DFT results

## CuZnAuSnS4 (I-4), (101) surface
r²SCAN+rVV10 results
remark: perhaps lowered by a distortion
surface formation energy: 0.5 J m-2

## Fe3CoGa (R-3m), (10-17) surface
r²SCAN+rVV10 results
surface formation energy: 2.5 J m-2

## LuZn3N3 (P63/mmc), (10-10) surface
r²SCAN results
surface formation energy: 1.3 J m-2

## WC-type TaN, (20-21) face
r²SCAN results
surface formation energy: 3.2 J m-2

## Q-phase NaNbO3, (100) face
r²SCAN results
surface formation energy: 0.8 J m-2

## Zr3Cu4Si4 (Immm), (001) surface
r²SCAN results
surface formation energy: 1.9 J m-2

## MgZrGa2 (P4/mmm), (311) face
r²SCAN results
surface formation energy: 1.3 J m-2

## trirutile MgTa2O6, (110) face
r²SCAN results
surface formation energy: 1.1 J m-2

## Ni20Ga3B6 (Fm-3m), (111) face, no spin
RPBE results
surface formation energy: 1.7 J m-2

## Sc5Ga2Sb (I4/mcm), (102) face
r²SCAN+rVV10 results
surface formation energy: 1.4 J m-2

## Cu2CdSnTe4 (I-42m), (102) surface
r²SCAN results
surface formation energy: 0.4 J m-2

## FeSb2Se4 (C2/m), (201) face
r²SCAN+rVV10 results
surface formation energy: 0.4 J m-2